First-principles data

Q: What does r2SCAN give for ZrVGe (I4/mmm, No. 139) (remark: metallic, and in good metals electrons carry most of the heat)?
A: The bulk over shear modulus is 1.55, the longitudinal sound speed is 5.96 km/s, the transverse sound speed is 3.51 km/s, the mean sound speed is 3.89 km/s, the Debye temperature is 449 K and the minimum lattice thermal conductivity is 1.1 W/(m K).